Computed values

DFT-r2SCAN run on 4H-SiC (P63mc), substitutional B impurity at the C site, 4H polytype, quasi-cubic (k) C site, charge -1 finished: distance from B to Si (the 4 nearest Si) = 1.90 Å, stretching force constant between B and Si (the 4 nearest Si) = 13.7 eV/Å²